Q: What does PBEsol on HSE06 geometries give for O on As's site in zinc-blende GaAs (F-43m) (charge 0, spin 1/2, about C3v symmetry, nucleus: As with 4 Ga at 2.45 to 2.51 Å, 4.57 Å from the atom with the most spin, mean of 6 alike) (remark: this charge is never the stable one)?
A: The quadrupole coupling eQVzz/h of ⁷⁵As is 30.3 MHz and the net spin on the atom (in its Voronoi cell) is 0.009 electrons.

Task: estimate the HSE06-D3(BJ)//r²SCAN+rVV10 result for gaseous InF2I (remark: only r2SCAN+rVV10 has a lab check's verdict).
Answer: dimerisation energy (per dimer, negative if bound) -1.96 eV

Task: estimate the ωB97M-V//ωB97X-D3(BJ) result for the gas-phase dissociative electron attachment e⁻ + SiH(OEt)2 → Si(OEt)2 + H⁻ (remark: not checked against measurements).
Answer: thermochemical threshold energy at 0 K 0.79 eV

Task: estimate the harmonic transition-state theory on rev-vdW-DF2 result for the reaction (Cp)* → CHCHCHCHCH* on Co(0001) (remark: this method missed its lab check on barriers).
Answer: log10 of the forward rate constant in s⁻¹ (200 °C) 4.8, log10 of the forward rate constant in s⁻¹ (300 °C) 6.2, log10 of the forward rate constant in s⁻¹ (400 °C) 7.1 and log10 of the backward rate constant in s⁻¹ (300 °C) 8.2

Q: What does LAK on r²SCAN geometries give for an In atom (bonded to 5 O; 3.20 Å from the defect) at an O vacancy holding one H (charge -1; as H on metal; the missing O was bonded to 3 In; nearest metals In at 2.1 Å, In at 2.4 Å, In at 2.5 Å, In at 3.2 Å and In at 3.6 Å) in amorphous In2O3 (remark: such values missed their lab check, which had only other elements; a learned potential made the glass; it may ionize in a larger cell; metals trap two of the electrons, and in HSE06 such forms are almost never as stable as charge +1; includes a lasting rearrangement of the glass; the sign means little, as η is near 1)?
A: The quadrupole coupling C_Q of ¹¹⁵In is 321 MHz.

Q: What does ωB97X-D3(BJ) give for gaseous In(OSiH3)⁺ (doublet, cation of: (siloxo)indium)?
A: The Hirshfeld charge on the In atom is 1.00 e, the Hirshfeld charge on the siloxo ligand is 0.00 e, the Hirshfeld spin population on the In atom is 0.57 and the Hirshfeld spin population on the siloxo ligand is 0.42.

Q: What does r²SCAN-D4//ωB97X-D3(BJ) give for gas-phase silyl group transfer between Co(CH$_{2}$CHCH$_{2}$)(CO)$_{3}$ and SiH$_{4}$ producing Co(SiH$_{3}$)(CO)$_{3}$ and CH$_{3}$CHCH$_{2}$ (remark: not checked against measurements; part of the path wasn't followed, so the barrier may be higher)?
A: The activation enthalpy at 298 K (from separated reactants, singlet path) is 89.2 kJ/mol.

Task: estimate the r²SCAN+rVV10 result for HfO$_{2}$ with the monoclinic P21/c structure and 3.12% cationic substitution by Ce (zero external stress, random alloy modelled by one Hf$_{31}$CeO$_{64}$ SQS) (remark: not checked against measurements).
Answer: mean optical permittivity 4.65

Q: What does LC-ωPBE-D3(BJ)/SMD//B3LYP-D4 give for the aqueous cleavage of the Si-O bond of SiH-O at a corner of the cage Si4O6, whose other corners bear H (a cluster model of hydrogen silsesquioxane) by HF with H3O⁺ (microsolvated by 3 additional H2O, c(preassociated etchant) = 1 mol/L, associative path) (remark: this method missed its lab check; in ωB97M-V/SMD it lies below a neighboring minimum, so is no barrier from that side)?
A: The Gibbs energy of the second transition state relative to the separated reactants (Si-O breaks and 2 H transfers, 25 °C) is 33.6 kJ/mol.

Q: What does rev-vdW-DF2//r²SCAN+rVV10 give for the reaction [C6H13S]* + HfCp(NMe2)3 → NMe2* + [C6H13S]Hf(C5H5)(NMe2)2 (HfCp(NMe2)3 = (cyclopentadienyl)tris(dimethylamido)hafnium) at a full inhibitor layer of hexanethiol (bound by HexSH + OH* → C6H13S* + H2O; 4.2 per nm²) on amorphous HfO$_{2}$ with 6.7 OH per 100 Å² of surface (1.19 nm² periodic slab model) (remark: not checked against measurements; a higher saddle may lie on the way; from a constrained structure, not a true saddle; one patch of a glass that a learned potential made)?
A: The transition-state energy (relative to the separated reactants) is 2.43 eV and the activation barrier (from the adsorbed state) is 3.07 eV.

Task: estimate the HSE06 on r²SCAN+rVV10 geometries result for a parallel bilayer of BN in Ab Bc stacking (at +1% biaxial strain, sites lettered from the bottom, anions in capitals) (remark: not checked against measurements).
Answer: theoretical band gap 5.76 eV

Q: What does DD-RSH-CAM give for sulfur-site oxygen in CdI2-type hafnium disulphide?
A: The distance from the O atom to its nearest neighbour, Hf (charge 0) is 2.09 Å and the displacement of the O atom from the lattice site (charge 0) is 0.75 Å.

Task: estimate the HSE06 on r²SCAN+rVV10 geometries result for tetragonal P42/nmc Hf$_{0.5}$Zr$_{0.5}$O$_{2}$ with Y substituting 6.25% of the cation sites and charge-compensating vacancies on 1.56% of the O sites (coherent with the (001) plane of the polar phase at 0% biaxial strain, in its own most stable orientation, one SQS supercell (Hf$_{15}$Zr$_{15}$Y$_{2}$O$_{63}$)) (remark: not checked against measurements; the tetragonal cell is distorted, and is tetragonal only on average).
Answer: theoretical band gap (counting any defect levels) 5.78 eV

Q: What does r²SCAN+rVV10//rev-vdW-DF2 give for the (101) face of Ni$_{2}$Si (dinickel silicide) (Pnma) (outer planes as cut: Ni/Ni/Ni/Si at depths of 0.0/0.1/0.4/0.7 Å, axes: 5.0 × 3.7 × 7.0 Å) (remark: not checked against measurements)?
A: The work function is 4.53 eV.
Experimentally, Ni2Si (Pnma) has a work function of 4.79 eV (polycrystal).

Q: What does RPBE//r²SCAN+rVV10 give for the reaction 1/2 I2(g) → I(surface) on I adsorbed on clean Cu(100), coverage 1.0 nm⁻² (in-plane supercell area: 1.01 nm2) (remark: r2SCAN+rVV10 missed its lab check)?
A: The mean reaction energy (from zero up to this coverage) is -1.38 eV.

Q: What does r2SCAN meta-GGA give for NiAl(110), CsCl structure type, smooth bare surface (slab cell with in-plane area A = 93 Å^2)?
A: The relaxation of the top interlayer spacing (negative if it contracts) is -0.4 %.

Q: What does optB88-vdW//rev-vdW-DF2 give for the reaction MoCp(CO)2(NO)* → Mo(CO)2(NO)* + (Cp)* on Mo(110) precovered with 1.7 (Cp) per nm² (periodic surface cell of 1.75 square nanometres) (remark: the same calculation in rev-vdW-DF2 missed its lab check on clean surfaces' barriers; an adsorbed state may be short-lived; it may split as it lands; the barrier may be too high, as the path starts above the reactants' lowest state)?
A: The activation barrier from the adsorbed reactant is 2.93 eV.

Q: What does ωB97M-V/C-PCM//B3LYP-D4 with no outer waters and a literature proton hydration energy give for the aqueous equilibrium [NbOCl(OH)3(H2O)]⁻ ⇌ [NbOCl(OH)4]²⁻ + H⁺ (remark: the same calculation in ωB97M-V/SMD missed its lab check)?
A: The pKa at 25 °C is 10.0.

Task: estimate the optB88-vdW//rev-vdW-DF2 result for CH$_{2}$C(CH)CH adsorbate on Ru/Si-terminated RuSi(110) in the CsCl structure (remark: the same calculation in rev-vdW-DF2 missed its lab check).
Answer: formation energy (against CH4(g) and H2(g)) 5.13 eV

Q: What does scalar-relativistic r²SCAN give for the Mg + Ar system (two neutral atoms in free space) (lowest state found, φ defined by V(r) = (Z_1Z_2e²/4πε_0r)φ(r)) (remark: not checked against measurements)?
A: The screening function (0.125 Å apart) is 0.438, the screening function (0.15 Å apart) is 0.385, the screening function (0.2 Å apart) is 0.298, the screening function (0.25 Å apart) is 0.234, the screening function (0.3 Å apart) is 0.190 and the screening function (0.35 Å apart) is 0.158.

Task: estimate the r2SCAN meta-GGA result for an O atom (bonded to 2 Ga and 1 Zn; 3.05 Å from the defect) at interstitial H (charge -1; as H on metal; nearest metals Zn at 1.6 Å, Zn at 1.8 Å, Zn at 2.6 Å, Ga at 2.9 Å and Zn at 3.2 Å) in amorphous gallium zinc oxide with an atomic Ga:Zn ratio of 1:5 (remark: not checked against measurements; a learned potential made the glass; usually not the lowest form at this charge; without the cell's charged background, about 0.2 eV higher per unit of positive charge; with the core hole its sign may differ).
Answer: initial-state O 1s binding-energy shift (relative to its element's mean in the defect-free film) 0.24 eV and initial-state O 1s binding-energy shift (relative to the same atom without the defect) 0.02 eV

Q: What does HSE06 on r²SCAN geometries give for an O atom (bonded to 3 Ga; 2.44 Å from the defect) at an O vacancy holding one H (charge +1; as H on metal; the missing O was bonded to 1 In, 1 Ga and 1 Zn; nearest metals Ga at 1.7 Å, Zn at 2.0 Å, In at 2.3 Å, Ga at 2.8 Å and Ga at 3.3 Å) in amorphous InGaZnO$_{4}$ with a low mass density of 5.53 g cm⁻³ (remark: such values missed their lab check; a learned potential made the glass; includes a lasting rearrangement of the glass)?
A: The quadrupole coupling C_Q of ¹⁷O is 6.04 MHz.

Task: estimate the HSE06 on r²SCAN+rVV10 geometries result for antipolar orthorhombic (Pbca) HfO2 with Pb on 3.12% of the cation sites and compensating vacancies on 1.56% of the O sites (stress-free, one quasi-random Hf31PbO63 cell) (remark: not checked against measurements).
Answer: highest filled level relative to the polar Pca21 phase's (aligned at the anions) 0.02 eV and lowest empty level relative to the polar Pca21 phase's (aligned at the anions) 0.01 eV

Q: What does r²SCAN+rVV10 give for a surface O atom (bonded to H and Si; 0.8 Å below the adsorbate-free surface's top heavy atom) beside reacted acetylacetone (enol) (split into C5H7O2 (on Si) and H (on O)) on dried a-SiO$_{2}$ slab with a free OH coverage of 1.4 nm⁻² and strained Si exposed at the surface (surface concentration Γ = 0.69 nm⁻²) (remark: one small patch, and a learned potential made the glass; the surface is metastable, as it has a lower form; other products may be lower)?
A: The bond length O-H is 0.96 Å and the bond length O-Si is 1.62 Å.

Q: What does r²SCAN+rVV10 give for one H2 molecule in amorphous SiN:H network in which H makes up 20% of the atoms (Si$_{44}$N$_{62}$H$_{26}$ cell) (at the migration bottleneck of one glass model, inside a ring with 8 Si and 8 N members, centred 1.86 Å from the nearest atom before gas insertion, tightest contact 1.91 Å from guest H to host N) (remark: the glass is a bond-switching model)?
A: The length of the hop over the barrier is 6.2 Å, the largest net move of an atom of the glass in the hop over the barrier is 0.2 Å, the barrier of that single hop from its shallower side (at coarser settings) is 0.56 eV and the barrier of that single hop from its deeper side (at coarser settings) is 0.88 eV.

Task: estimate the RPBE result for fcc Rh Σ5 (001) twist grain boundary containing Cl (areal solute density 1/0.72 nm⁻²) (remark: only its sign in r2SCAN was checked against measurements).
Answer: Rice-Wang change in the work of separation per solute atom (negative if embrittling) (solute left where the cleavage finds it) -3.15 eV

Task: estimate the r²SCAN+rVV10 result for one Sn atom on free-standing monolayer 1H-MoS2 with O in place of both S atoms of one column (remark: this method missed its lab check).
Answer: binding energy (at its deepest site, against the free atom, positive if bound) 1.40 eV, energy relative to the free atom (at the transition state for passing through) 4.13 eV, energy relative to bulk Sn (at its deepest site) 1.99 eV, energy relative to bulk Sn (at the transition state for passing through) 7.52 eV, energy relative to an adatom on the pristine sheet (at its deepest site) -0.21 eV and energy relative to an adatom on the pristine sheet (at the transition state for passing through) 5.32 eV

Q: What does HSE06 + a hydrogenic model with r²SCAN's band mass give for a fluorine interstitial in 2H-tungsten(IV) selenide (remark: a lower state may be missing; this method missed its lab check)?
A: The transition level above valence band (0/-1) is 0.09 eV and the transition level below conduction band (0/-1) is 1.42 eV.

Q: What does ωB97M-V//r²SCAN+rVV10 give for the reaction Ga(N2H4)* + N2H4(g) → Ga(N2H4)2* at a top Ga atom (originally bonded to 3 F and 2 O) on fluorinated β-Ga2O3(010), with 11.6 F per nm² (1.37 nm² cell) (remark: not checked against measurements; a state may be metastable; the surface is metastable, as it has a lower form)?
A: The reaction energy of the ligand's uptake is -1.23 eV.

Task: estimate the HSE06 on r²SCAN geometries result for an O atom (bonded to 2 In, 1 Ga and 1 Zn; 3.72 Å from the defect) at interstitial H (charge -1; as a hydroxyl; nearest metals Ga at 2.3 Å, Zn at 2.4 Å, Zn at 2.5 Å, Ga at 2.6 Å and In at 2.8 Å) in amorphous InGaZnO_x (In/Ga/Zn molar ratio 1/1/2) (remark: such values missed their lab check; a learned potential made the glass; metals trap two of the electrons, and in HSE06 such forms are almost never as stable as charge +1; includes a lasting rearrangement of the glass).
Answer: quadrupole coupling C_Q of ¹⁷O -2.87 MHz

Task: estimate the DD-r²SCAN result for gallium-site lead in GaN (gallium(III) nitride) (total spin moment of 1 μB in the 0 charge state and 0 μB in the -1 charge state).
Answer: transition level above valence band (0/-1) 3.34 eV and transition level below conduction band (0/-1) 0.35 eV

Task: estimate the LAK on r²SCAN geometries result for an O atom (bonded to 2 In and 2 Zn at 1.96 to 2.23 Å) in amorphous In-Zn oxide (In:Zn = 1:1) (defect-free, quenched sample 3) (remark: such values missed their lab check; a learned potential made the glass).
Answer: quadrupole coupling C_Q of ¹⁷O 1.83 MHz